DFT results

Calculations on a nanosheet of TiS2 with PBEsol yield an ionisation energy of 6.8 eV. Calculations on monoclinic PdNiGeSi [P2_1/m, no. 11] with PBEsol yield a lattice parameter along the a axis of 5.463 Å, a b-axis lattice constant of 3.445 Å, a length of lattice vector c of 5.910 Å, a density of 7.937 g/cm^3, an average nearest-neighbour interatomic distance of 2.341 Å and a conventional-cell β of 90.33 degrees.